Crystal & Space group & System & Method & Substitution energy E$_{sub}$ [eV] \\
\hline
Ti4Sb3 & I-43d & Sn substituting for Sb, 1 in 12 & GGA-PBEsol & 0.3 \\
In4Sb3As & P3m1 & Ru substituting for In (site 4 of 4), 1 in 16 & PET-OMat-S (machine-learned potential) & 1.9 \\
Zr2MoRh3 & R-3m & Ta substituting for Zr, under -1.5% of biaxial strain in the (0001) plane ({111} on the underlying cubic axes), 1 in 8 & PET-OMat-S (machine-learned potential) & 0.8 \\
SnP & P$\bar{3}$m1 & Bi$_{\mathrm{Sn}}$ defect, 1 out of 18 & MACE-MPA-0 (machine-learned potential) & 0.5 \\